Q: What does HSE06 give for NaBaInAs₂ (Cmc2₁)?
A: The calculated direct band gap is 0.84 eV, the density is 5.05 g/cm³ and the energy relative to the most stable decomposition products is -36 meV per atom.